DFT results

[r2SCAN meta-GGA] W3CoB4 [Pmm2, #25]: bulk modulus = 342 GPa
[r2SCAN meta-GGA] B2 RuGa [Pm-3m, #221]: bulk modulus = 227 GPa
[r2SCAN+rVV10] TlAlAs2O6 [P21]: bulk modulus = 30 GPa
[r2SCAN meta-GGA] SmMnCoSiC [C2/m, #12]: bulk modulus = 131 GPa